First-principles data

At the r2SCAN level, CoLi2P2V (P-4m2) shows a DOS within ~0.4 eV of EF of 0.445 states/eV per atom, a DOS spin polarization near EF of -2.44 % and a max. atomic spin moment ms of 1.238 Bohr magnetons.
At the PBEsol level, a Sn substitutional on Ge in a sheet of GaGeSbTe4 (1 in every 4 substituted) shows an a of 4.107 Å, a vertical distance between the top and bottom atoms of 10.60 Å, an average distance from the dopant site to its 3 nearest neighbors of 2.900 Å and a relative change in area per atom of 0.891 %.
At the PBEsol level, the (11-20) face of zinc silicon nitride (ZnSiN2) (R3m) (4.6 Å thick film) shows a surface energy of 1.55 J/m2.
At the PBE level, the neutral Mn vacancy in cesium manganese iodide (CsMnI3) (P6_3/mmc) (supercell of 30 atoms) shows a net spin magnetic moment per cell of 3.001 Bohr magnetons and a max. atomic spin moment ms of 4.311 Bohr magnetons.
At the PBEsol level, neutral antisite Al on the P sublattice in Al2As2GaP (P3m1) (supercell of 24 atoms) shows an average nearest-neighbor outward relaxation at the defect site of 0.144 Å and a max. displacement of host atoms of 0.163 Å.
At the PBEsol level, the (100) surface of V2SeS (Pmmn) (8.0 Å film) shows a work function φ of 4.32 eV.
According to PBE, a Sn substitutional on In in AlGaIn2O6 (P-6m2) (1 in every 6 substituted) has an a of 3.331 Å, a unit-cell parameter c of 12.26 Å, an average distance from the dopant site to its 6 nearest neighbors of 2.140 Å and a relative change in volume per atom of 1.268 %.
At the SevenNet-0 (machine-learned potential) level, a (010)-oriented ordered NbAs0.5P0.5 surface (Imm2) (6.8 Å thick film) shows a surface energy of 1.91 J/m2.
According to PW91, a Zn substitutional on In (site 3 of 4) in ordered In0.625Sc0.375N (Cmm2) (20% Zn substitution) has a calculated largest energy gap near the Fermi level of 1.100 eV and a calculated energy of the lowest unoccupied state relative to the highest occupied state of 0.000 eV.
At the PBE level, the neutral Ga vacancy (site 1 of 4) in AlGa4InP6 (P3m1) (supercell of 36 atoms) shows an average nearest-neighbor outward relaxation at the defect site of -0.159 Å and a max. displacement of host atoms of 0.464 Å.
At the PBEsol+D3 level, the neutral As vacancy (next to 1 Al) in AlAs3Ba3 (Cmce) (supercell of 28 atoms) (remark: doubtful: the moment doesn't fit the electron count, so bands are partly filled on this k-mesh) shows a net spin magnetic moment per cell of 0.529 Bohr magnetons and a max. atomic spin moment ms of 0.126 Bohr magnetons.
At the LDA level, In substituting for Pd in PdAu (R-3m) (under +0.8% of biaxial strain in the (0001) plane ({111} on the underlying cubic axes), 1 in 16) shows a DOS within ~0.4 eV of EF of 0.538 states/eV per atom.
At the MACE-MPA-0 (machine-learned potential) level, a Ga substitutional on Al in B2 nickel monoaluminide (Pm-3m) (1 in every 16 substituted) shows a ΔE_sub of 0.59 eV.
At the PBE0@PBE level, matlockite-type SrFBr (P4/nmm) shows a calculated E_gap of 7.14 eV.
According to r2SCAN, neutral interstitial Cd in CdMg2O5Zn2 (Cm) (30-atom supercell, referenced to the pure elements) (remark: doubtful: a label or description may not fit the structure that was computed) has a formation energy E_f of 2.65 eV.
At the PBEsol level, Bi substituting for Ti in HfTiO4 (P2/c) (25% Bi) shows a calculated largest energy gap near the Fermi level of 1.289 eV and a calculated energy of the lowest unoccupied state relative to the highest occupied state of 0.035 eV. Experiment gives HfTiO4 (orthorhombic, Pbcn) an optical gap of 3.42 eV (film, annealed, indirect allowed transition, XPS Hf:Ti 0.38:0.62, optical absorption).
At the PBEsol level, Al6GaN8Sc (C2/m) shows an a of 9.215 Å, a cell length b of 4.177 Å, a unit-cell parameter c of 8.230 Å and a conventional-cell β of 116.5 °.
At the PBEsol level, a two-dimensional structure of HfPtSSe3 (Cm) (4-layer slab) (remark: doubtful) shows a CBM depth below vacuum of 4.87 eV.
According to Stillinger-Weber (force field), Cd2SeTe (P3m1) has a cell volume per atom of 30.7 Å³ per atom.
At the PBEsol level, CuNiZn2 (Pmmm) (biaxial ε∥ = -2.4% on (010) ≡ {001}_tet) shows a DOS within ~0.4 eV of EF of 0.390 states/eV per atom.
According to PBEsol, neutral interstitial O in N8Si5Zr (I-4) (28-atom supercell, referenced to the pure elements) (remark: doubtful: it includes the strain energy of another functional's geometry) has a formation energy E_f of -0.03 eV.
At the PBE level, a (010)-oriented ordered NiSi0.5Ge0.5 surface (Pmc2_1) (5.8 Å thick film) shows an average nearest-neighbor distance of 2.284 Å, a film thickness (nucleus to nucleus) of 4.301 Å and a shortest interatomic distance of 2.234 Å.
At the PET-OMAD-S (machine-learned potential) level, a two-dimensional structure of Hf3S2Se2Te2 (C2/m) (number of layers: 1) (remark: doubtful: it includes the strain energy of another functional's geometry) shows a formation energy of -1.23 eV/atom.
According to PBE, a (11-20)-oriented AsGaInN surface (R3m) (5.6 Å thick film) has a CBM depth below vacuum of 4.53 eV.